{"formula": "Ag8MoSb7S8", "sg": "P1", "xc": "r2SCAN+rVV10", "V/N [Å³/atom]": 24.0}
{"formula": "TiW7Si16O48", "sg": "C2", "xc": "r2SCAN+U", "V/N [Å³/atom]": 12.2}